DFT results

DFT-r2SCAN predicts that RhLi$_{6}$KO$_{6}$ in R$\bar{3}$m has a volume of 10 Å3/atom. DFT-r2SCAN predicts that Ga$_{5}$Cu$_{2}$Ti$_{5}$ in C2/m has a product of resistivity and electron mean free path along the least favourable axis of 47.8 ×10⁻¹⁶ Ω m². r²SCAN+U predicts that Na2YPuO6 in R3, no. 146 has a number of 4d electrons per yttrium atom in filled states of 1.1, an Y 4d-band center vs. VBM (occupied states) of -2.29 eV, a number of 6d electrons per plutonium atom in filled states of 1.7, a Pu 6d-band center vs. VBM (occupied states) of -2.99 eV, a number of 5f electrons per plutonium atom in filled states of 4.7 and a Pu 5f-band center vs. VBM (occupied states) of -1.70 eV. r²SCAN+rVV10 shifted to the HSE06 gap predicts that C$_{8}$H$_{6}$N$_{4}$O$_{2}$ in P2$_{1}$/c has a refractive index in the long-wavelength limit of 1.81, an optical permittivity ε$_{opt}$ of 3.29, a 589 nm refractive index of 1.86, a long-wavelength Δn of 0.337, an optical anisotropy Δn (589 nm) of 0.377 and an Abbe number of 22. DFT-r2SCAN gives RuYSi in Pnma an electronic DOS at the Fermi energy of 0.76 per eV per atom. r²SCAN+U predicts that CrSbO$_{5}$ in C2/c has a number of 2p electrons per oxygen atom in filled states of 4.8 and an O 2p-band center vs. VBM (occupied states) of -3.71 eV. DFT-r2SCAN predicts that PuCeSr$_{2}$N$_{4}$ in P2/m has a maximum spin moment within an atomic sphere of 3.71 μ_B. DFT-HSE06 gives InBi$_{2}$CaO$_{6}$ in R3 a magnitude of the largest O magnetic moment within atomic spheres of 0.17 μ_B and a magnitude of the largest Bi magnetic moment within atomic spheres of 0.12 μ_B.